Calculated properties

With PBEsol (partly with r²SCAN force constants) + T-matrix and Boltzmann transport, we obtain for the point defect Si_O in indium gallium zinc oxide (ZnInGaO4) [R3m] (ordered model, O site with 1×Zn + 3×In coordination, q = +4 e, Si moves off the site into a vacancy-plus-interstitial-like geometry, carrier scattering neglected, average over directions) (remark: the same calculation in r2SCAN missed its lab check on dopants that give free carriers; the defect's scattering is probably a little low; the real, disordered material conducts heat much less well; rough, as an atom is too loosely held to be harmonic) a κL at room temperature with 1 × 10¹⁷ defects/cm³ of 22.7 W/(m·K), a phononic thermal conductivity at room temperature with 1 × 10¹⁸ defects per cubic centimeter of 22.2 W/(m·K), a κ_lat(300 K) at a defect concentration of 1×10¹⁹ cm⁻³ of 18.8 W/(m·K) and a phonon thermal conductivity at room temperature and a defect density of 1 × 10²⁰ cm⁻³ of 10.7 W/(m·K).

Calculations on H on O's site in α-Al2O3 [R-3c] (charge -2, 1 unpaired electron, H relaxed off the site, like an interstitial beside a vacancy, no free-carrier scattering, 1e20 defects/cm³, averaged over directions) with PBEsol (partly with r²SCAN force constants) + T-matrix and Boltzmann transport (remark: the same calculation in r2SCAN missed its lab check on dopants that give free carriers; the defect's scattering is probably a little low; leaves out scattering by the defect's spin or reorientation) yield a phonon thermal conductivity at room temperature with mean free paths limited to 20 nm by boundary scattering of 9.63 W/(m·K), a phonon thermal conductivity at room temperature with mean free paths limited to 100 nm by boundary scattering of 13.9 W/(m·K) and a phonon thermal conductivity at room temperature with mean free paths limited to 1000 nm by boundary scattering of 19.0 W/(m·K).

With PBEsol (partly with r²SCAN force constants) + T-matrix and Boltzmann transport, we obtain for the point defect Ni_Ga in monoclinic gallium(III) oxide (octahedrally coordinated Ga site, q = +1, without phonon-carrier scattering, orientation-averaged) (remark: the same calculation in r2SCAN missed its lab check on dopants that give free carriers; the defect's scattering is probably a little low; the change in the bonds probably reaches beyond the atoms calculated) a κL at room temperature with 1 × 10¹⁷ defects/cm³ of 17.0 W/(m·K), a phononic thermal conductivity at room temperature with 1 × 10¹⁸ defects per cubic centimeter of 17.0 W/(m·K), a κ_lat(300 K) at a defect concentration of 1×10¹⁹ cm⁻³ of 16.8 W/(m·K), a phonon thermal conductivity at room temperature and a defect density of 1 × 10²⁰ cm⁻³ of 15.8 W/(m·K) and a 300 K lattice thermal conductivity at a defect density of 1E21 cm-3 of 11.3 W/(m·K).

Calculations on interstitial Al in 4H-SiC [P63mc] (4H polytype, charge +1, no free-carrier scattering, 1e20 defects/cm³, averaged over directions) with PBEsol (partly with r²SCAN force constants) + T-matrix and Boltzmann transport (remark: the same calculation in r2SCAN missed its lab check on dopants that give free carriers; the defect's scattering is probably a little low; from a small supercell, whose images affect the defect strongly) yield a lattice thermal conductivity at room temperature with defect scattering from force-constant changes only (defect mass neglected) of 190 W/(m·K).

With PBEsol (partly with r²SCAN force constants) + T-matrix and Boltzmann transport, we obtain for Au on Ga's site in wurtzite GaN [P63mc] (charge -2, no free-carrier scattering, 1e20 defects/cm³, averaged over directions) (remark: the same calculation in r2SCAN missed its lab check on dopants that give free carriers; the defect's scattering is probably a little low; from a small supercell, whose images affect the defect strongly; rough, as an atom is too loosely held to be harmonic) a lattice thermal conductivity at room temperature with defect scattering from force-constant changes only of 87.1 W/(m·K).